First-principles data

[PBEsol] Ca6Mg2Cu3Ag [I4mm]: mean atomic volume = 24.7 Å³/atom
[PET-OMat-S (machine-learned potential)] PdNiSi4 [R-3m] (remark: doubtful: it relaxed to a cell whose proportions differ from the given one's by over 8%): enthalpy of formation = -0.26 eV per atom